According to r²SCAN, the (011) surface of SrAl2 in Imma (remark: on (011), next to Al and Sr, at a higher saddle than the lowest, with the bond at 1.21 Å) has a transition-state energy E$_{TS}$ for dissociative adsorption of N$_2$ (r²SCAN) of 0.347 eV.